Simulation summary

Formula, Space group, Case, Method, Remark, Result
W2RuSe4, #2, -, GGA-PBEsol, -, frequency of the lowest Γ-point optical mode (negative values denote imaginary frequencies) 84.16 1/cm
YNiIn2, #63, "(001) surface, 10.9 Å thin film", r²SCAN, -, WF 4.16 eV
hexagonal VB2, -, "substitutional Co impurity at the vanadium site (Co_V), on 1 of 8 sublattice sites", GGA-PBEsol, -, substitution energy E_sub 2.79 eV
Cd2HgZn3S6, Pm, "neutral Cd-on-Zn antisite (site 1 of 3), 24-atom cell, from the pure elements", BEEF-vdW, doubtful: it includes the strain energy of another functional's geometry, E_form 0.70 eV
VPt4Pd2, #12, "(110) surface, 10.5 Å thin film", GGA-PBEsol, -, N(E) within ~0.2 eV of E_F 0.923 states/eV per atom
SrVO3, #11, "(010) surface, 7.9 Å thin film", GGA-PBEsol, -, net spin moment 0.20 μB/atom
RuFeIr4, #47, "(110) surface, 6.5 Å thin film", MACE-MPA-0 (machine-learned potential), -, γ_surf 2.36 J/m^2
ordered In0.5Ga0.5S0.5Te0.5, #187, "substitutional P impurity at the Te site (PTe), on 1 of 8 sublattice sites", vdW-DF2, doubtful, net μ_spin per cell 0.101 μ_B; largest single-site spin moment (m_max) 0.007 μ_B
InGa5PAs5, Cm, -, PET-OMat-S (machine-learned potential), -, transverse sound velocity v_t of the polycrystalline aggregate 2.686 km/s; Debye temperature Θ_D from the average sound velocity 306.6 K
ZrFeOs2B2, Cmmm, -, MACE-MPA-0 (machine-learned potential), -, formation energy -0.39 eV atom⁻¹
K2CaCdSb2, #115, -, r²SCAN, -, cell length a 4.987 Å; lattice parameter c 8.389 Å
ordered Na0.5Li0.5NbSe2, #164, "(10-10) surface, 15.1 Å thin film", SOGGA, doubtful: it includes the strain energy of another functional's geometry, γ_surf 1.26 J/m^2